Computed values

Task: estimate the BEEF-vdW result for Sc2ZrPd2Pt in Immm (remark: doubtful: the cell and its end members may not have kept one structure).
Answer: alloy formation enthalpy from the Immm parent compounds Sc$_{2}$ZrPt$_{3}$ and Sc$_{2}$ZrPd$_{3}$ 11.52 meV per atom

Q: What does PET-OMat-S (machine-learned potential) give for Sc2ZrPdPt2 in C2/c (remark: doubtful: the cell and its end members may not have kept one structure)?
A: The alloy formation enthalpy from the Immm parent compounds Sc$_{2}$ZrPt$_{3}$ and Sc$_{2}$ZrPd$_{3}$ is 2.904 meV per atom.